DFT results

1. cubic LaPd3(111)/rhombohedral GeSb2Te4(0001) interface: r²SCAN+rVV10 with HSE06 band edges (remark: this method failed a lab check: a barrier's change between two metals on one substrate) n-type SBH 0.09 eV, p-type SBH 0.03 eV
2. BaHfAu2Ga2 [P-6m2]: DFT (r2SCAN) Hf-site V_zz 5.51 ×10²¹ V/m²
3. rhombohedral BaLa2Rh [No. 160]: DFT (r2SCAN) formation enthalpy -0.4 eV/atom
4. tetragonal LaTaO4 [No. 88], n-type carriers: HSE06 + SOC 300 K Seebeck coefficient when doped to 1e+18 carriers per cubic centimeter -728 μV K⁻¹, 300 K Seebeck coefficient when doped to 1e+19 carriers per cubic centimeter -529 μV K⁻¹, 300 K Seebeck coefficient when doped to 1e+20 carriers per cubic centimeter -331 μV K⁻¹, 300 K Seebeck coefficient when doped to 1e+21 carriers per cubic centimeter -138 μV K⁻¹
5. orthorhombic CaCoO(AsO4) [No. 19]: r²SCAN+U band-gap shift per unit pressure -22.2 meV/GPa, theoretical ∂E_g/∂(ln V) 1.75 eV, theoretical slope of the minimum direct gap vs. ln(V/V_0) 1.75 eV, fractional change in magnetic moment per fractional change in volume 0.10, bulk modulus of elasticity 79.0 GPa
6. hexagonal MgS [No. 186], n-type carriers: r²SCAN + SOC maximum PF/τ at 300 K 6.5 ×10¹⁰ W/(m K² s), maximum PF/τ at 600 K 23 ×10¹⁰ W/(m K² s), maximum PF/τ at 900 K 46 ×10¹⁰ W/(m K² s)
7. AlN: DFT (r2SCAN) polaron effective mass m_p* (holes) 1.9 m_0
8. Ba4Ir2Ga3 [C2/m], 193Ir Mössbauer spectrum: DFT (r2SCAN) Ir Mössbauer shift δ (w.r.t. Ir metal) 0.56 mm/s, quadrupolar splitting for Ir 4.25 mm/s, Ir-site V_zz 26.5 ×10²¹ V/m², asymmetry parameter of the electric field gradient at Ir 0.51
9. CaAuP [P63/mmc], holes: HSE06 + SOC 300 K Seebeck coefficient when doped to 1e+18 carriers per cubic centimeter -86 μV K⁻¹, 300 K Seebeck coefficient when doped to 1e+19 carriers per cubic centimeter -44 μV K⁻¹, 300 K Seebeck coefficient when doped to 1e+20 carriers per cubic centimeter 55 μV K⁻¹
10. tetragonal Fe2TiAl [No. 123]: DFT (r2SCAN) T_Curie 599 K, MFA critical temperature T_c 790 K, Weiss temperature 790 K, energy width of the spin-wave spectrum 651 meV, magnon stiffness 761 meV Å², magnetic exchange stiffness (A_ex) 16 pJ/m; vs lab value: Fe2TiAl (Fm-3m): Curie temperature = 123 K
11. CoIrPt14 [Amm2]: DFT (r2SCAN) mean atoms-in-molecules (AIM) basin volume for Co 9.8 Å3, mean atoms-in-molecules (AIM) basin volume for Ir 15.3 Å3, mean atoms-in-molecules (AIM) basin volume for Pt 15.5 Å3
12. orthorhombic CaTi2O5 [No. 55], Nb(Ti) defect, Wyckoff position 4h (0.12, 0.64, 0.5), at the chemical potential limit most favourable to the defect: r²SCAN with HSE06 band edges (remark: further charges may be stable) defect formation energy at mid-gap -1.50 eV
13. La4CoAu [C2/c]: DFT (r2SCAN) magnitude of the Au quadrupole coupling constant 58.1 MHz, highest Au NQR frequency 32.3 MHz
14. hexagonal MoSeS [No. 187]: r²SCAN + SOC (remark: The undoped crystal's own electrons and holes change the coefficient by 10 μV/K or more up to 10¹⁸ per cm³ at 600 K and up to 10¹⁹ at 900 K, and the second set's often at heavier doping and lower temperature too. Those values hang on the gap, and on giving electrons and holes the same relaxation time. r2SCAN usually makes a gap too narrow. HSE06 gives these bands a gap of 0.97 eV) intrinsic electrical conductivity divided by the relaxation time at 300 K 1.1e-05 ×10¹⁸ per Ω m s
15. cubic Ba2InNbO6 [No. 225], Nb(In) defect, under the most favorable growth conditions for the defect: r²SCAN with HSE06 band edges (remark: further charges may be stable) defect formation energy at mid-gap -1.68 eV
16. orthorhombic FeNi5Ir2 [No. 55]: DFT (r2SCAN) Ir-site V_zz -1.13 ×10²¹ V/m², asymmetry parameter of the electric field gradient at Ir 0.81, magnitude of the Ir quadrupole coupling constant 22.3 MHz, highest Ir NQR frequency 12.3 MHz
17. hexagonal Y2Pt3Cu [No. 194]: DFT (r2SCAN) Pt-site V_zz -22.9 ×10²¹ V/m², asymmetry parameter of the electric field gradient at Pt 0.66
18. orthorhombic PtCu8Au2 [No. 71], 197Au Mössbauer spectrum: DFT (r2SCAN) quadrupolar splitting for Au 1.17 mm/s, Au-site V_zz 9.78 ×10²¹ V/m², asymmetry parameter of the electric field gradient at Au 0.91
19. tetragonal LuTaO4 [No. 88], W(Ta) defect: r²SCAN with HSE06 band edges zero-phonon energy for hole capture at a centre of charge 0 4.09 eV, relaxation energy E_rel (hole capture, initial charge 0) 0.99 eV, mean phonon energy ħω for hole capture at q = 0 81 meV, classical activation barrier to radiationless hole capture at a centre of charge 0 2.42 eV, photoluminescence peak energy for radiative recombination of a valence-band hole with the defect in charge state 0 3.10 eV, emission linewidth at 300 K for hole capture by the 0 charge state 0.70 eV
20. orthorhombic Fe3Rh [No. 71]: r²SCAN + SOC m_orb(Rh) for M ∥ a 0.065 μ_B, orbital moment μ_L of Rh for spins parallel to the c axis 0.059 μ_B
21. orthorhombic Na3LiP2O7 [No. 20]: DFT (r2SCAN) refractive index for light polarized along the a axis 1.526, refractive index for light polarized along the b axis 1.521, refractive index for polarisation parallel to the c-axis 1.530
22. amorphous LaAlO3, interstitial Cl, mean over sites, Fermi level at the valence band's top, against Cl2 molecules: DFT (r2SCAN) (remark: the same calculation in HSE06 failed its lab check; a learned potential made the glass) formation energy of the 0 charge state 0.59 eV, formation energy of the -1 charge state 0.93 eV
23. trigonal AgCuNiF6 [No. 163], 300 K: r²SCAN+U a-axis lattice thermal conductivity 3.2 W m⁻¹ K⁻¹, κ_lat (b axis) 3.2 W m⁻¹ K⁻¹, lattice thermal conductivity along the c axis 1.7 W m⁻¹ K⁻¹
24. La2TiO5 [Pnma], electrons: HSE06 + SOC 300 K Seebeck coefficient when doped to 1e+21 carriers per cubic centimeter -83 μV K⁻¹